## low-density amorphous InGaZnO$_{4}$ (5.24 g/cm³), O atom (neighbours Ga at 1.86 Å (which has 4 O), In at 2.03 Å (4 O), Zn at 2.14 Å (4 O); 2.02 Å from the defect) at an O vacancy holding one H (charge +1; as H on metal; the missing O was bonded to 1 In, 2 Ga and 1 Zn; nearest metals Ga at 2.0 Å, Ga at 2.0 Å, Zn at 2.1 Å, In at 2.4 Å and Zn at 3.7 Å)
HSE06 ΔSCF on r2SCAN geometries results
remark: not checked against measurements; a learned potential made the glass; the structure isn't a minimum in HSE06; without the cell's charged background, about 0.2 eV higher per unit of positive charge
ΔBE(O 1s) relative to the O mean in the defect-free film: -0.11 eV

## substitutional N on the O site in amorphous In-Ga-O (In:Ga = 1:1), O site, originally CN = 4 with r(Ga–O) = 1.82, 2.01 Å and r(In–O) = 2.16, 2.20 Å
HSE06 (relaxed in HSE06) results
remark: a learned potential made the glass; not checked against measurements, and a related check on crystals missed; one site in one model; includes a lasting rearrangement of the glass
effective Hubbard correlation energy U of the defect: -1.13 eV